Compound	System	Method	Remark	Result
SiO$_2$ etching in water (cluster Si(OSiH$_3$)F$_2$-OSiH$_3$, Si-O bond broken by 2 HF)	3 additional explicit water molecules, 1 M preassociated etchant, associative pathway	ωB97M-V/SMD//B3LYP-D4	this method missed its lab check	activation free energy at 25 °C (largest rise from the reactants or any earlier minimum) 47.7 kJ mol⁻¹; base-10 logarithm of the per-bond Eyring rate in s⁻¹ at 25 °C and a pre-associated etchant concentration of 1 mol L⁻¹ 4.4
NH$_3$-assisted hydrolysis of the Si–Si bond in the silicon cluster model SiH$_2$(SiH$_3$)-SiH$_3$ in aqueous solution	3 additional explicit H₂O, etchant at 1 mol L⁻¹, associative reaction path	r2SCAN-D4/SMD//B3LYP-D4	this method missed its lab check	activation free energy at 25 °C (largest rise from the reactants or any earlier minimum) 83.2 kJ mol⁻¹; base-10 logarithm of the per-bond Eyring rate in s⁻¹ at 25 °C and an etchant concentration of 1 mol L⁻¹ -1.8
the aqueous cleavage of the Si-N bond of Si(NH2)2F-NH2 (a cluster model of silicon nitride) by water	3 further explicit waters, in pure water, associative path	DLPNO-CCSD(T)/CBS//B3LYP-D4 plus ωB97M-V/SMD solvation	this method missed its lab check; ωB97M-V's Si-N barriers are far below those from measured etch rates	activation free energy at 25 °C (largest rise from the reactants or any earlier minimum) 76.4 kJ mol⁻¹; log10 k (Eyring, per bond, k in s⁻¹, 25 °C, pure water) -0.6
Si–O bond cleavage in Si(OH)$_3$-OSiH$_3$ (SiO$_2$ cluster model) by HF with H$_3$PO$_4$ in aqueous solution	3 additional explicit water molecules, 1 M preassociated etchant, associative pathway	PBE0-D3(BJ)/SMD//B3LYP-D4	this method missed its lab check	activation free energy at 25 °C (largest rise from the reactants or any earlier minimum) 49.8 kJ mol⁻¹; base-10 logarithm of the per-bond Eyring rate in s⁻¹ at 25 °C and a pre-associated etchant concentration of 1 mol L⁻¹ 4.1
Si-Si bond cleavage in Si(SiH$_3$)F$_2$-SiH$_3$ (a cluster model of silicon) by F⁻ in aqueous solution	3 additional explicit H₂O, etchant at 1 mol L⁻¹, associative reaction path	r2SCAN-D4/SMD//B3LYP-D4	this method missed its lab check	activation free energy at 25 °C (largest rise from the reactants or any earlier minimum) 54.7 kJ mol⁻¹; base-10 logarithm of the per-bond Eyring rate in s⁻¹ at 25 °C and an etchant concentration of 1 mol L⁻¹ 3.2
H$_2$PO$_4$⁻ attack in water that cleaves the Ge–O bond of Ge(OH)$_3$-OSiH$_3$ (a molecular model of SiGe oxide)	3 additional explicit H₂O, etchant at 1 mol L⁻¹, associative reaction path	ωB97M-V/C-PCM//B3LYP-D4	this method missed its lab check	activation free energy at 25 °C (largest rise from the reactants or any earlier minimum) 23.9 kJ mol⁻¹; base-10 logarithm of the per-bond Eyring rate in s⁻¹ at 25 °C and an etchant concentration of 1 mol L⁻¹ 8.6
the aqueous cleavage of the Si-Si bond of Si(OH)3-SiH3 (a cluster model of silicon) by water (helped by F⁻)	3 further explicit waters, etchant at 1 mol/L, an alternative to the lowest path found, associative path	LC-ωPBE-D3(BJ)/SMD//B3LYP-D4	this method missed its lab check	activation free energy at 25 °C (largest rise from the reactants or any earlier minimum) 90.7 kJ mol⁻¹
the aqueous cleavage of the B-O bond of BF2-OSi(OH)3 (a cluster model of borosilicate glass) by acid hydrolysis with H3O⁺	3 further explicit waters, etchant at 1 mol/L, an alternative to the lowest path found, associative path	PBE0-D3(BJ)/SMD//B3LYP-D4	this method missed its lab check; probably too high, as the hydronium must stay beside the bond	activation free energy at 25 °C (largest rise from the reactants or any earlier minimum) 51.8 kJ mol⁻¹
the aqueous cleavage of the Ge-Si bond of Ge(SiH3)2F-SiH3 (a cluster model of SiGe) by HF	3 further explicit waters, etchant at 1 mol/L, associative path	r2SCAN-D4/SMD//B3LYP-D4	this method missed its lab check; ωB97M-V's barriers for Ge and SiGe are far above those from measured etch rates	activation free energy at 25 °C (largest rise from the reactants or any earlier minimum) 152.6 kJ mol⁻¹; base-10 logarithm of the per-bond Eyring rate in s⁻¹ at 25 °C and an etchant concentration of 1 mol L⁻¹ -13.9
the aqueous cleavage of the Ge-O bond of Ge(OH)2F-OGe(OH)3 (a cluster model of GeO2) by OH⁻	3 further explicit waters, etchant at 1 mol/L, an alternative to the lowest path found, associative path	ωB97M-V/C-PCM//B3LYP-D4	this method missed its lab check	activation free energy at 25 °C (largest rise from the reactants or any earlier minimum) 79.0 kJ mol⁻¹
aqueous cleavage of the Si-Si bond of Si(SiH3)(PH2)(OH)-SiH3 (a cluster model of silicon with phosphorus) by HF2⁻	3 additional explicit water molecules, 1 M etchant, associative pathway, not the lowest path found	LC-ωPBE-D3(BJ)/SMD//B3LYP-D4	this method missed its lab check	activation free energy at 25 °C (largest rise from the reactants or any earlier minimum) 95.9 kJ mol⁻¹
aqueous oxidation of the Si-Si bond of Si(AsH2)(SiH3)(OH)-SiH3 (a cluster model of silicon with arsenic) by H2O2	3 extra explicit H2O, [etchant] = 1 M, multistep oxidation pathway	PBE0-D3(BJ)/SMD//B3LYP-D4	this method missed its lab check	activation free energy at 25 °C (largest rise from the reactants or any earlier minimum) 96.6 kJ mol⁻¹; base-10 logarithm of the per-bond Eyring rate in s⁻¹ at 25 °C and an etchant concentration of 1 mol L⁻¹ -4.1
the aqueous cleavage of the Si-N bond of Si(OSiH3)2(NH2)-NHSiH3 (a cluster model of silicon oxynitride) by H3PO4	3 further explicit waters, etchant at 1 mol/L, associative path	ωB97M-V/C-PCM//B3LYP-D4	this method missed its lab check; probably overstates the barrier, as another protonated group would leave first; ωB97M-V's Si-N barriers are far below those from measured etch rates	activation free energy at 25 °C (largest rise from the reactants or any earlier minimum) 35.8 kJ mol⁻¹; base-10 logarithm of the per-bond Eyring rate in s⁻¹ at 25 °C and an etchant concentration of 1 mol L⁻¹ 6.5
cleavage of the Si–O bond in the Ti silicate model cluster Si(OH)$_3$-OTi(OH)$_3$ by aqueous HF	3 additional explicit H₂O, etchant at 1 mol L⁻¹, associative reaction path	PBE0-D3(BJ)/SMD//B3LYP-D4	this method missed its lab check; the metal has fewer neighbors than in many solids, so may react far more easily than its film; the metal may hold too few waters; forms with a further bridge, which can be much lower, were left out	activation free energy at 25 °C (largest rise from the reactants or any earlier minimum) 46.3 kJ mol⁻¹; base-10 logarithm of the per-bond Eyring rate in s⁻¹ at 25 °C and an etchant concentration of 1 mol L⁻¹ 4.7
aqueous cleavage of the Si-N bond of SiF3-N(SiH3)2 (a cluster model of silicon nitride) by HO2⁻ (keeping its O-O bond)	3 additional explicit H₂O, etchant at 1 mol L⁻¹, associative reaction path	PBE0-D3(BJ)/SMD//B3LYP-D4	this method missed its lab check; ωB97M-V's Si-N barriers are far below those from measured etch rates	maximum Gibbs energy rise from the reactants or any on- or off-path minimum to a later transition state at 25 °C 73.7 kJ mol⁻¹; base-10 logarithm of the per-bond Eyring rate in s⁻¹ at 25 °C and an etchant concentration of 1 mol L⁻¹ -0.1
reaction Si(OSiH$_3$)$_3$-OH + CH3COOH (aq, Si-O cleavage, SiO$_2$ cluster model)	3 additional explicit H₂O, etchant at 1 mol L⁻¹, associative reaction path	PBE0-D3(BJ)/SMD//B3LYP-D4	this method missed its lab check	activation free energy at 25 °C (largest rise from the reactants or any earlier minimum) 72.3 kJ mol⁻¹; base-10 logarithm of the per-bond Eyring rate in s⁻¹ at 25 °C and an etchant concentration of 1 mol L⁻¹ 0.1
the aqueous cleavage of the Si-Si bond of SiH2(OH)-SiH3 (a cluster model of silicon) by water	3 further explicit waters, in pure water, an alternative to the lowest path found, associative path	r2SCAN-D4/SMD//B3LYP-D4	this method missed its lab check	activation free energy at 25 °C (largest rise from the reactants or any earlier minimum) 101.9 kJ mol⁻¹
attack of aqueous F⁻ that breaks the Si–Si bond of the SiGe cluster model SiH(GeH$_3$)(SiH$_3$)-SiH$_3$	3 additional explicit water molecules, 1 M etchant, associative pathway, not the lowest path found	PBE0-D3(BJ)/SMD//B3LYP-D4	this method missed its lab check	activation free energy at 25 °C (largest rise from the reactants or any earlier minimum) 134.5 kJ mol⁻¹
aqueous cleavage of the Ge-H bond of GeH(GeH3)2-H (a cluster model of germanium) by HF with HCl	with 3 extra waters treated explicitly, 1 mol L⁻¹ preassembled etchant, direct pathway involving no adduct	ωB97M-V/C-PCM//B3LYP-D4	this method missed its lab check; ωB97M-V's barriers for Ge and SiGe are far above those from measured etch rates	activation free energy at 25 °C (largest rise from the reactants or any earlier minimum) 131.1 kJ mol⁻¹; base-10 logarithm of the per-bond Eyring rate in s⁻¹ at 25 °C and a pre-associated etchant concentration of 1 mol L⁻¹ -10.2
the aqueous cleavage of the Si-Si bond of SiH3-SiH3 (a cluster model of silicon) by water (helped by ethylenediamine)	3 further explicit waters, etchant at 1 mol/L, associative path	LC-ωPBE-D3(BJ)/SMD//B3LYP-D4	this method missed its lab check	activation free energy at 25 °C (largest rise from the reactants or any earlier minimum) 76.7 kJ mol⁻¹; base-10 logarithm of the per-bond Eyring rate in s⁻¹ at 25 °C and an etchant concentration of 1 mol L⁻¹ -0.6
HF-induced Si–C bond rupture in SiF$_3$-CH(SiH$_3$)$_2$ (a molecular model of SiC or SiCO) in aqueous media	3 additional explicit H₂O, etchant at 1 mol L⁻¹, associative reaction path	r2SCAN-D4/SMD//B3LYP-D4	this method missed its lab check	activation free energy at 25 °C (largest rise from the reactants or any earlier minimum) 135.8 kJ mol⁻¹; base-10 logarithm of the per-bond Eyring rate in s⁻¹ at 25 °C and an etchant concentration of 1 mol L⁻¹ -11.0
F⁻ attack on GeH$_3$-OH with Ge–O bond breaking in aqueous medium	3 additional explicit H₂O, etchant at 1 mol L⁻¹, associative reaction path	DLPNO-CCSD(T)/CBS//B3LYP-D4 plus ωB97M-V/SMD solvation	this method missed its lab check; rough, as its top isn't a saddle	activation free energy at 25 °C (largest rise from the reactants or any earlier minimum) 90.2 kJ mol⁻¹; base-10 logarithm of the per-bond Eyring rate in s⁻¹ at 25 °C and an etchant concentration of 1 mol L⁻¹ -3.0
Si-Br bond breaking on halogen-etched silicon with H2O as the attacking species (Si(SiH$_3$)$_3$-Br cluster, aq.)	in pure water, 3 extra waters treated explicitly, direct reaction without adduct formation, not the most favorable pathway found	ωB97M-V/C-PCM//B3LYP-D4	this method missed its lab check; rough, as a constrained structure stands in for a saddle	activation free energy at 25 °C (largest rise from the reactants or any earlier minimum) 29.3 kJ mol⁻¹
oxidation of the Ge–Si bond in Ge(OSiH$_3$)$_2$(SiH$_3$)-SiH$_3$ (a cluster model of native-oxide-covered SiGe) by aqueous H$_2$O$_2$	+3 explicit H₂O, c(etchant) = 1 mol/L, stepwise oxidation, alternative to the most favorable path found	ωB97M-V/C-PCM//B3LYP-D4	this method missed its lab check; ωB97M-V's barriers for Ge and SiGe are far above those from measured etch rates	activation free energy at 25 °C (largest rise from the reactants or any earlier minimum) 110.1 kJ mol⁻¹
aqueous cleavage of the Si-N bond of Si(NH2)2F-NHSiH3 (a cluster model of silicon nitride) by H2O2 (keeping its O-O bond)	3 additional explicit H₂O, etchant at 1 mol L⁻¹, associative reaction path	r2SCAN-D4/SMD//B3LYP-D4	this method missed its lab check; probably overstates the barrier, as another protonated group would leave first; ωB97M-V's Si-N barriers are far below those from measured etch rates	activation free energy at 25 °C (largest rise from the reactants or any earlier minimum) 44.2 kJ mol⁻¹; base-10 logarithm of the per-bond Eyring rate in s⁻¹ at 25 °C and an etchant concentration of 1 mol L⁻¹ 5.1
Si–O bond scission by the OH⁻ ion in water for the SiH$_2$(OSiH$_3$)–OSiH$_3$ cluster model of hydrogen silsesquioxane (HSQ)	3 additional explicit H₂O, etchant at 1 mol L⁻¹, associative reaction path	r2SCAN-D4/SMD//B3LYP-D4	this method missed its lab check	activation free energy at 25 °C (largest rise from the reactants or any earlier minimum) 36.5 kJ mol⁻¹; base-10 logarithm of the per-bond Eyring rate in s⁻¹ at 25 °C and an etchant concentration of 1 mol L⁻¹ 6.4
aqueous-phase B–O bond scission by OH⁻ in the borosilicate glass model cluster [B(OH)$_2$F-OSiH$_3$]⁻	extra explicit H2O: 3, etchant: 1 mol/L, mechanism: dissociative	LC-ωPBE-D3(BJ)/SMD//B3LYP-D4	this method missed its lab check; continuum solvation is poor at so high a charge	activation free energy at 25 °C (largest rise from the reactants or any earlier minimum) 90.8 kJ mol⁻¹; base-10 logarithm of the per-bond Eyring rate in s⁻¹ at 25 °C and an etchant concentration of 1 mol L⁻¹ -3.1
wet-etch step in which HF in water breaks the In-N bond of the InN cluster model In(OH)F(H$_2$O)-NHIn(OH)$_2$(H$_2$O)	3 additional explicit water molecules, 1 M etchant, pathway in which the metal first binds the incoming group	LC-ωPBE-D3(BJ)/SMD//B3LYP-D4	this method missed its lab check; the metal has fewer neighbors than in many solids, so may react far more easily than its film; the metal may hold too few waters; ωB97M-V's barriers on metals are below measured ones; forms with a further bridge, which can be much lower, were left out	activation free energy at 25 °C (largest rise from the reactants or any earlier minimum) 61.7 kJ mol⁻¹; base-10 logarithm of the per-bond Eyring rate in s⁻¹ at 25 °C and an etchant concentration of 1 mol L⁻¹ 2.0
aqueous cleavage of the Hf-O bond of Hf(OH)3-OTi(OH)3 (a cluster model of doped or mixed HfO2) by F⁻	+3 explicit H₂O, c(etchant) = 1 mol/L, metal first coordinates the entering group, alternative to the most favorable path found	ωB97M-V/SMD//B3LYP-D4	this method missed its lab check; the metal has fewer neighbors than in many solids, so may react far more easily than its film; the metal may hold too few waters; ωB97M-V's barriers on metals are below measured ones; forms with a further bridge, which can be much lower, were left out	activation free energy at 25 °C (largest rise from the reactants or any earlier minimum) 66.7 kJ mol⁻¹
Ge–O bond cleavage in Ge(OH)$_3$-OSi(OH)$_3$ (a cluster model of SiGe oxide) by HCl in aqueous solution	3 additional explicit water molecules, 1 M preassociated etchant, associative pathway	r2SCAN-D4/SMD//B3LYP-D4	this method missed its lab check	activation free energy at 25 °C (largest rise from the reactants or any earlier minimum) 29.0 kJ mol⁻¹; base-10 logarithm of the per-bond Eyring rate in s⁻¹ at 25 °C and a pre-associated etchant concentration of 1 mol L⁻¹ 7.7
H$_3$O⁺-promoted hydrolysis of the Si–O bond of the SiGe oxide model cluster Si(OH)$_3$-OGe(OH)$_3$ in water	3 additional explicit H₂O, etchant at 1 mol L⁻¹, associative reaction path	PBE0-D3(BJ)/SMD//B3LYP-D4	this method missed its lab check; probably too high, as the hydronium must stay beside the bond	activation free energy at 25 °C (largest rise from the reactants or any earlier minimum) 85.5 kJ mol⁻¹; base-10 logarithm of the per-bond Eyring rate in s⁻¹ at 25 °C and an etchant concentration of 1 mol L⁻¹ -2.2
wet-etch step in which H$_2$SO$_4$ in water breaks the Ge-O bond of the GeO$_2$ cluster model Ge(OH)$_3$-OGe(OH)$_3$	3 additional explicit water molecules, 1 M preassociated etchant, associative pathway	PBE0-D3(BJ)/SMD//B3LYP-D4	this method missed its lab check	activation free energy at 25 °C (largest rise from the reactants or any earlier minimum) 34.4 kJ mol⁻¹; base-10 logarithm of the per-bond Eyring rate in s⁻¹ at 25 °C and a pre-associated etchant concentration of 1 mol L⁻¹ 6.8